compound & case & functional & remark & result \\
\hline
pair of neutral Kr and Re atoms in vacuum & lowest potential curve found, separated-atom asymptote set to zero & scalar-relativistic CCSD(T) & not checked against measurements; lacks spin-orbit coupling, which matters here & interaction energy ΔE$_{int}$ at 1.8 Å 9.648 eV; interaction energy ΔE$_{int}$ at 2 Å 4.874 eV; interaction energy ΔE$_{int}$ at 2.2 Å 2.603 eV; interaction energy ΔE$_{int}$ at 2.4 Å 1.499 eV; interaction energy ΔE$_{int}$ at 2.6 Å 0.900 eV; interaction energy ΔE$_{int}$ at 2.8 Å 0.540 eV \\
proton bound to O at the 180° domain wall on (11-20) in R3c LiNbO3 & Y-type domain wall, defect charge +1, position (0.25, 0.625, 0.875) referred to the paraelectric parent's rhombohedral cell, one defect per 82 Å² in the wall plane & HSE06 on r²SCAN+rVV10 geometries & not checked against measurements & domain-wall motion barrier without the defect, for the same wall area 0.219 eV \\
gas-phase reaction BHBr⁻ → BH⁻ + Br & - & ωB97M-V//ωB97X-D3(BJ) & not checked against measurements & dissociation energy D_0 4.33 eV \\
m-HfO$_{2}$(-111) with 2.3 terminal and 2.3 bridging OH nm⁻², after F substitution of 1.5 OH nm⁻² & simulation cell with a 1.31 nm² cross-section parallel to the surface & r²SCAN+rVV10 & - & shift of the vacuum level from the unmodified surface, relative to the potential deep in the slab 0.17 eV \\
gas-phase dissociative ionization e⁻ + SnMeCl3 → SnCl3 + CH3⁺ + 2 e⁻ & - & CCSD(T)//ωB97X-D3(BJ) & not checked against measurements & thermodynamic threshold (T = 0 K) 12.77 eV \\
regular Si-O bond near the interface of SiO2 on Si(001) & 0.7 Å into the amorphous SiO2 from interface 1, total charge 0, reaction: among the atoms of Si-O + H2O, a step that breaks O-H and forms Si-O and O-H & r²SCAN & one path at one site in one model; a more direct path may be much lower; not checked against measurements & back-reaction barrier, E$_{b}$,rev 0.36 eV \\
CO$_{2}$⁻ formation by electron attachment to gas-phase O$_{2}$CH with loss of a neutral hydrogen atom & parent molecule: the neutral radical of the formato ligand & ωB97M-V//ωB97X-D3(BJ) & not checked against measurements & thermodynamic threshold (T = 0 K) -0.03 eV \\
β-Si$_{3}$N$_{4}$(0001) surface terminated with 6.0 NH$_{2}$ and 6.0 NH per nm² & band of the Mo-N stretch of N bonded to Mo and Si (mixed with the twist of NH2 bonded to two Si; one mode per cell) at the reacting site after the step N-H* + MoCl5 → N-MoCl4* + HCl, cell covering 1.5 square nanometres & GGA-PBEsol & the product may have lower forms & average interatomic distance in the bonds that stretch 1.731 Å \\